Calculated properties

| Compound | Space group | Case | Method | Remark | Result | measured |
|---|---|---|---|---|---|---|
| BaCa2Te3 | P-3m1 | (10-10) surface, ending in Ca (out of CaTe) over Te (out of CaTe) and BaTe, from the bulk band edges | HSE06 | - | valence band maximum below the vacuum level 3.62 eV | - |
| L21 UAu2In | - | (111) surface plane, outermost layer a half layer of In, subsurface Au | r²SCAN | - | local magnetic moment of the topmost U atoms 2.52 μ_B | - |
| SnB2O3F2 | No. 157 | substitutional Sb impurity at the Sn site, optimal growth conditions for forming the defect | r2SCAN+rVV10 with HSE06 band edges | further charges may be stable | formation energy (charge +1, Fermi level at VBM) -1.81 eV; formation energy (charge 0, Fermi level at VBM) 1.69 eV; formation energy (charge -1, Fermi level at VBM) 6.02 eV; formation energy (charge -2, Fermi level at VBM) 10.31 eV; formation energy (charge -3, Fermi level at VBM) 14.60 eV | - |
| MgHgSi2P4 | No. 82 | P vacancy | r2SCAN with HSE06 band edges | further charges may be stable | (+3/+1) thermodynamic transition level above the valence band edge 0.32 eV; (+3/+1) thermodynamic transition level below the conduction band edge 1.87 eV; (+1/0) thermodynamic transition level above the valence band edge 0.85 eV; (+1/0) thermodynamic transition level below the conduction band edge 1.35 eV; (0/-1) thermodynamic transition level above the valence band edge 1.00 eV; (0/-1) thermodynamic transition level below the conduction band edge 1.20 eV | - |
| bixbyite Sc2O3 | - | O vacancy next to an O vacancy | PBE0 | - | (+4/+3) thermodynamic transition level above the valence band edge 3.37 eV; (+3/+2) thermodynamic transition level above the valence band edge 3.54 eV; (+2/+1) thermodynamic transition level above the valence band edge 4.15 eV; (+1/0) thermodynamic transition level above the valence band edge 4.79 eV; (0/-1) thermodynamic transition level above the valence band edge 5.65 eV | - |
| Sc2Te3 | Fddd | Zn on Sc's site, site 16g at 0.12 0.12 0.04, in the growth that favours it most | r2SCAN+rVV10 with HSE06 band edges | - | formation energy (charge 0, Fermi level at VBM) 1.05 eV; formation energy (charge -1, Fermi level at VBM) 1.06 eV | - |
| Hf3Al3N | No. 227 | silicon dissolved at low concentration | r²SCAN | it replaces Al; with a chemical potential of -0.55 eV for the replaced atom | heat of solution ΔH_sol from the pure element -0.54 eV | - |
| hexagonal diamond Si | P63/mmc | Ga on Si's site | HSE06 | - | (0/-1) thermodynamic transition level above the valence band edge 0.04 eV; (0/-1) thermodynamic transition level below the conduction band edge 0.93 eV | Si (Fd-3m): defect level above the valence band 0.071 eV (for Ga, acceptor, substitutional), defect level above the valence band 0.0723 eV (for Ga, acceptor, optical ionisation energy) |
| BiO(IO3) | No. 29 | substitutional Sn impurity at the Bi site | HSE06 | further charges may be stable | (+1/-1) thermodynamic transition level above the valence band edge 2.27 eV; (+1/-1) thermodynamic transition level below the conduction band edge 1.27 eV | - |
| Sb2AsSe2 | No. 12 | (10-1) surface plane, outermost layer Sb, subsurface Se and As | r2SCAN+rVV10 | - | average surface stress (fxx + fyy)/2 (positive in tension) 0.0 N/m | - |
| Sr2YAlTe5 | Cmc21 | Sr on Y's site | HSE06 | further charges may be stable | (0/-1) thermodynamic transition level above the valence band edge 0.04 eV; (0/-1) thermodynamic transition level below the conduction band edge 1.73 eV | - |
| CdOH | No. 12 | - | r2SCAN+rVV10 | - | layer height h from lowest to highest nucleus 4.14 angstrom; bulk layer spacing d 4.06 angstrom; closest atomic contact between neighboring layers 2.36 angstrom | - |
| Hg2CdS3 | No. 9 | (13-3) surface plane, outermost layer Hg2CdS3, subsurface Hg2CdS3, from the bulk band edges | HSE06 | - | valence band maximum below the vacuum level 6.31 eV | - |
| B20 RuSi | - | substitutional Ga impurity at the Si site | r2SCAN with HSE06 band edges | - | (0/-1) thermodynamic transition level above the valence band edge 0.01 eV; (0/-1) thermodynamic transition level below the conduction band edge 0.73 eV | - |
| Mg2Si2AsP3 | No. 5 | As vacancy | HSE06 | - | (0/-1) thermodynamic transition level above the valence band edge 1.26 eV; (0/-1) thermodynamic transition level below the conduction band edge 0.68 eV | - |
| Pb2MnI6 | No. 162 | - | HSE06 | - | calculated Eg (monolayer) 3.38 eV | - |